Computed values

La₅IrAu₂ [Pbam, no. 55] by r2SCAN meta-GGA -> quadrupole coupling size (Au) 367 MHz, highest NQR line (Au) 188 MHz